Simulation summary

monoclinic Zr<sub>2</sub>Zn in C2/m / PET-OMat-S (machine-learned potential) / ω<sub>max</sub>(Γ) of the simulation cell: 198.2 cm-1
orthorhombic AlGaCO in Pmm2 / LDA / ω<sub>max</sub>(Γ) of the simulation cell: 820.0 cm-1 / mixing energy relative to Al<sub>2</sub>CO and Ga<sub>2</sub>CO in the P-4m2 structure: -16.33 meV/atom
orthorhombic ordered In<sub>0.25</sub>Ga<sub>0.75</sub>Sb<sub>0.75</sub>As<sub>0.25</sub> in Pmm2 / GGA-PBEsol / ω<sub>max</sub>(Γ) of the simulation cell: 235.7 cm-1 / mixing energy relative to InGa<sub>3</sub>As<sub>4</sub> and InGa<sub>3</sub>Sb<sub>4</sub> in the Pmm2 structure: 22.35 meV/atom
rhombohedral ordered Sn<sub>0.6</sub>Si<sub>0.2</sub>Ge<sub>0.2</sub> in R3m / r²SCAN / ω<sub>max</sub>(Γ) of the simulation cell: 358.7 cm-1 / mixing energy relative to Sn<sub>3</sub>Ge<sub>2</sub> and Sn<sub>3</sub>Si<sub>2</sub> in the R3m structure: 2.779 meV/atom
orthorhombic La<sub>3</sub>Sc<sub>2</sub>P<sub>4</sub>As in Immm / SevenNet-l3i5 (machine-learned potential) / ω<sub>max</sub>(Γ) of the simulation cell: 293.7 cm-1 / mixing energy relative to La<sub>5</sub>P<sub>4</sub>As and Sc<sub>5</sub>P<sub>4</sub>As in the Immm structure: 100.4 meV/atom
rhombohedral Sr<sub>2</sub>Pt<sub>3</sub>Cu in R-3m / PET-OMat-S (machine-learned potential) / ω<sub>max</sub>(Γ) of the simulation cell: 187.2 cm-1
trigonal Ca<sub>2</sub>SeF<sub>2</sub> in P-3m1 / GGA-PBEsol / ω<sub>max</sub>(Γ) of the simulation cell: 311.7 cm-1
monoclinic AgInSeTe in Cc / LDA / ω<sub>max</sub>(Γ) of the simulation cell: 204.4 cm-1